Compound & Space group & System & Functional & Cleavage energy [J/m2] \\
\hline
MoSSe & Pnma & 2D form, 1 monolayer & r2SCAN+D3(BJ)-ATM & 0.3 \\